Computed values

TaP (I4₁md), slip along [1-10] on the (112) plane, interplanar spacing 1.81 Å at the slip plane / PBEsol on r²SCAN geometries (remark: not checked against measurements) / unstable stacking fault energy γ_usf with relaxation only normal to the slip plane: 3090 mJ/m²
TiO₂ (P4₂/mnm), slip along [001] on the (110) plane, interplanar spacing 0.71 Å at the slip plane / HSE06 on r²SCAN geometries (remark: not checked against measurements) / unstable stacking fault energy γ_usf with relaxation only normal to the slip plane: 1271 mJ/m²
Ir (Fm-3m), slip by 1/6[11-2] on (111), under 3% compressive strain along the plane's normal, counting the work against that constant stress / RPBE on r²SCAN geometries (remark: not checked against measurements) / unstable stacking fault energy γ_usf with relaxation only normal to the slip plane: 801 mJ/m² / GSFE at full slip (normal relaxation only): 352 mJ/m²
Si (Fd-3m), 1/2[1-10](111) slip, shuffle set, εxx = εyy = −2% with x and y in the slip plane / r2SCAN (remark: not checked against measurements) / unstable stacking fault energy γ_usf with relaxation only normal to the slip plane: 1754 mJ/m² / normalised shear displacement at the peak of the γ-line, out-of-plane relaxation only: 0.5 / peak restoring shear stress from the GSFE curve, normal-only relaxation: 15.52 GPa
CuZn (Pm-3m), slip by 1/2[11-1] on (112) / PBEsol on r²SCAN geometries (remark: not checked against measurements) / unstable stacking fault energy γ_usf with relaxation only normal to the slip plane: 460 mJ/m² / GSFE at full slip (normal relaxation only): 130 mJ/m²
BeO (P6₃mc), 1/3[-12-10](10-10) slip, interplanar spacing 1.55 Å at the slip plane / HSE06 on r²SCAN geometries (remark: not checked against measurements) / γ_usf, relaxed parallel as well as perpendicular to the slip plane: 2447 mJ/m²
Hf (P6₃/mmc), 1/3[-12-10](10-11) slip / RPBE on r²SCAN geometries (remark: not checked against measurements) / unstable stacking fault energy γ_usf with relaxation only normal to the slip plane: 811 mJ/m²
GaP (P6₃mc), 1/3[-1-123](11-22) slip, interplanar spacing 1.23 Å at the slip plane / HSE06 on r²SCAN geometries (remark: not checked against measurements) / γ_usf, relaxed parallel as well as perpendicular to the slip plane: 1988 mJ/m²
RuSi (Pm-3m), 1/2[1-11](110) slip / RPBE on r²SCAN geometries (remark: not checked against measurements; the energy rises all the way to the end) / unstable stacking fault energy γ_usf with relaxation only normal to the slip plane: 1343 mJ/m²
Cu₃Au (Pm-3m), 1/2[1-10](111) slip, interlayer gap 2.22 Å at the cut, pre-stretched by 3% along the slip-plane normal, stress held constant and its work counted / RPBE on r²SCAN geometries (remark: not checked against measurements) / γ_usf, relaxed parallel as well as perpendicular to the slip plane: 161 mJ/m²
Al₃Sc (Pm-3m), 1/2[1-10](111) slip, cut at d = 2.34 Å, in-plane biaxial strain ε∥ = +2% (tension positive) / PBEsol on r²SCAN geometries (remark: not checked against measurements) / γ_usf, relaxed parallel as well as perpendicular to the slip plane: 664 mJ/m²
Os (P6₃/mmc), 1/3[-12-10](10-11) slip / PBEsol on r²SCAN geometries (remark: not checked against measurements) / γ_usf, relaxed parallel as well as perpendicular to the slip plane: 2024 mJ/m²
Mo (Im-3m), 1/2[1-11](110) slip, biaxially compressed by 2% in the plane / RPBE on r²SCAN geometries (remark: not checked against measurements) / unstable stacking fault energy γ_usf with relaxation only normal to the slip plane: 1310 mJ/m²
Ti (P6₃/mmc), 1/3[2-1-10](0001) slip / RPBE on r²SCAN geometries (remark: not checked against measurements; the true top may lie between two points) / γ_usf, relaxed parallel as well as perpendicular to the slip plane: 387 mJ/m²
BeTe (F-43m), 1/2[1-10](111) slip, glide-set plane / LDA on r²SCAN geometries (remark: not checked against measurements) / unstable stacking fault energy γ_usf with relaxation only normal to the slip plane: 2886 mJ/m²
SiC (P63mc), slip by 1/3[-1100] on (0001), 4H polytype, in the glide set, under 3% tensile strain along the plane's normal, counting the work against that constant stress / LDA on r²SCAN geometries (remark: not checked against measurements) / unstable stacking fault energy γ_usf with relaxation only normal to the slip plane: 2893 mJ/m² / GSFE at full slip (normal relaxation only): 17.1 mJ/m²